Simulation summary

| formula | space group | functional | density [g/cm³] | energy above competing phases [meV/atom] | cohesive energy [eV/atom] |
|---|---|---|---|---|---|
| NaSn2I4Br | Cmcm | r²SCAN | 4.08 | 67 | 2.53 |
| rhombohedral Hf3Mg2Li2N6 | R-3m | r²SCAN | 8.16 | 11 | 5.76 |